At the DFT-r2SCAN level, a Si dangling bond (backed by three O) with added F near the interface of nitrided SiO2 on Si(110) (depth in a-SiO2 = 6.1 Å, relative to interface 1) (remark: one site in one model; the site was built around H, so may be tight; a lower structure may be missing; not checked against measurements) shows an Eb (>0 bound) vs. interstitial F at 5.9 Å in a-SiO2, EF = E_VBM(Si) of 3.74 eV, a F binding energy (positive if bound) relative to interstitial F 5.9 Å into amorphous SiO2, Fermi level at mid-gap of Si of 3.44 eV and a F binding energy, EF at the bottom of the Si conduction band, reference interstitial F 5.9 Å into amorphous SiO2, positive when bound of 3.06 eV.